Computed values

orthorhombic ScZr4In (space group #65), (010) surface plane, 14.1 Å film | DFT-r2SCAN | mean distance to the nearest neighbour: 3.096 Å | distance between the film's outermost nuclei: 11.68 Å | shortest distance between two atoms: 3.096 Å
monoclinic AgGaSTe (space group #9), (010) surface plane, 12.7 Å film | DFT-HSE06 | mean distance to the nearest neighbour: 2.445 Å | distance between the film's outermost nuclei: 12.00 Å | shortest distance between two atoms: 2.271 Å